1. RuCpEt(CO)2 adsorbed on bare TiN(100), associative (non-dissociative) adsorption at 0.86 nm⁻²: vdW-DF2 closest bonding distance of adsorbate C to surface Ti 2.15 Å
2. aminobenzene on an otherwise adsorbate-free Ti(0001) facet, associative (non-dissociative) adsorption at 0.84 nm⁻²: rev-vdW-DF2 (remark: the program warned about an electronic state) closest bonding distance of adsorbate C to surface Ti 2.23 Å